Calculated properties

GGA-PBEsol run on Zn2SnGeP4 [I-4, tetragonal], +2.4% [100]/[001] shear strain finished: minimum optical phonon frequency ω_min at the Γ point (imaginary modes negative) = 85.51 cm^-1
HSE run on Rb2SeBr4 [I4/mmm], -1% biaxial strain in the (110) plane finished: theoretical electronic band gap = 2.89 eV
GGA-PBEsol run on SrCuBr4 [I4/mcm, tetragonal] (remark: doubtful) finished: elastic stiffness constant C44 = 0.40 GPa, νH = 0.442
TASK run on PbLaAuSeTe2 [Cmcm, orthorhombic], using the PbLaAgSeTe2 cell parameters finished: theoretical direct gap Eg,dir = 1.329 eV
GFN1-xTB (tight binding) run on ordered Ta0.125Nb0.875 [P4/mmm, tetragonal] finished: bulk elastic modulus = 112 GPa
GGA-PBEsol run on ScRuGa [Cmcm, orthorhombic] (remark: without LO-TO splitting) finished: highest Γ-point phonon frequency = 287 cm^-1
GFN1-xTB (tight binding) run on Ga5AlP4As2 [P3m1, trigonal], +2% [11-20] uniaxial strain (remark: without LO-TO splitting) finished: highest Γ-point phonon frequency = 384 cm^-1
r²SCAN+SOC run on AlLaZnIn2 [I-4m2] finished: atomic volume = 23.7 Å³/atom
r²SCAN+rVV10 run on ordered Sn0.5Ge0.5O [P4mm, tetragonal] finished: minimum optical phonon frequency ω_min at the Γ point (imaginary modes negative) = 57.06 cm^-1
DFT-LDA run on double perovskite Ba2ScNbO6 [Fm-3m] (remark: doubtful: it includes the strain energy of another functional's geometry) finished: formation energy from the elements = -3.52 eV/atom
GGA-PBEsol run on Rb3AuI2 [I4/mmm, tetragonal] (remark: without LO-TO splitting) finished: highest Γ-point phonon frequency = 84 cm^-1
r²SCAN+D3(BJ) run on B5P2AsBi2 [C2], at 5 GPa finished: ε∞ (isotropic average) = 11.71, zero-frequency electronic refractive index (directional average) = 3.422